Computed values

compound  system  method  remark  result
gaseous TaF5(PMe3)  name: pentafluoro(trimethylphosphine)tantalum  binary-encounter-Bethe (BEB) theory on G0W0 levels//ωB97X-D3(BJ)  not checked against measurements  σ_max (total electron-impact ionization) 21.7 Å²; electron energy at the peak of the ionisation cross section 92 eV
gaseous SiCl2I2  name: dichlorodiiodosilane  binary-encounter-Bethe (BEB) theory on Hartree-Fock orbitals with an ωB97M-V threshold  this method missed its lab check  σ_max (total electron-impact ionization) 18.2 Å²
gaseous SeHPh  name: hydrido(phenyl)selenium  binary-encounter-Bethe (BEB) theory on Hartree-Fock orbitals with an ωB97M-V threshold  this method missed its lab check  σ_max (total electron-impact ionization) 16.8 Å²
gaseous NiCl2(NCMe)  name: (acetonitrile)dichloronickel  binary-encounter-Bethe (BEB) theory on G0W0 levels//ωB97X-D3(BJ)  not checked against measurements  σ_max (total electron-impact ionization) 16.1 Å²; electron energy at the peak of the ionisation cross section 82 eV